| formula | space group | system | theory | remark | result |
|---|---|---|---|---|---|
| Ni3In7 | Im-3m | Pb dopant on an In site (4-fold site), 1/28 substitution | MACE-MPA-0 (machine-learned potential) | - | substitution energy 0.46 eV |
| cadmium diiodide (CdI2) | - | Br dopant on an I site in a sheet, 1/24 substitution | HSE | - | calculated widest gap near the Fermi level 3.467 eV; calculated gap between filled and empty levels 3.467 eV |
| TiZrCoSi2 | F222 | - | GGA-PBEsol | doubtful: it relaxed to a cell whose proportions differ from the given one's by over 8% | density of states within about 0.4 eV of the Fermi level 0.887 states/eV per atom; spin polarisation near the Fermi level 16.47 %; shear modulus (Hill average) 52.48 GPa; Young's modulus (Hill average) 141.7 GPa; largest spin moment on one atom 0.568 μB; Poisson's ratio (Hill average) 0.350 |
| (101)-oriented Hf2Ge surface | I4/mcm | 10.2 Å thick | LDA | - | work function 3.82 eV |
| Ti7VC4 | R3m | - | r²SCAN | - | energy of formation -0.75 eV per atom |
| Te2Se | P63mc | - | r2SCAN+D4 | doubtful | hole mass (harmonic mean over directions) 0.301 m_e |
| ordered Zr0.75Ti0.25O2 | Cm | - | HSE | - | volume 14.0 Å³ per atom |
| ordered GeS0.25Se0.25Te0.5 | R3m | I dopant on a Te site (site 1 of 2), 1/8 substitution | AK13 | - | calculated widest gap near the Fermi level 0.702 eV; calculated gap between filled and empty levels 0.000 eV |
| ordered In0.25Ga0.125Al0.625N | Cm | neutral N vacancy (site 3 of 8), 32 atoms/cell | r2SCAN+D3(BJ) | doubtful: the moment doesn't fit the electron count, so bands are partly filled on this k-mesh | net spin moment of the cell 0.889 μB; largest spin moment on one atom 0.049 μB |
| Ga4BNP4 | Cm | neutral Ga interstitial, 30 atoms/cell | WC | - | calculated widest gap near the Fermi level 0.356 eV; calculated gap between filled and empty levels 0.000 eV |
| (001)-oriented AuAl surface | P4/nmm | 5.3 Å thick | WC | - | surface energy 0.91 J/m² |
| orthorhombic BeSiN2 | Pna21 | Sb substituting for Be, 1 in 8 | HSE | - | lattice constant a 5.073 Å; lattice constant b 5.836 Å; lattice constant c 4.801 Å; mean distance from the doped site to its 4 nearest neighbours 2.238 Å; change in volume per atom 7.272 % |